Compound	Space group	Functional	Cell volume per atom [Å³/atom]
rhombohedral CdBe3Se3Te	#160	SevenNet-l3i5 (machine-learned potential)	22.0